First-principles data

Within DFT (r2SCAN), the (11-20) surface of Hf2Sn in P63/mmc is found to have a surface formation energy of 1.37 J m⁻².

The (0 0 1) surface plane of BeHf3N in Cmcm was studied in DFT (r2SCAN), where its surface formation energy equals 2.33 J m⁻².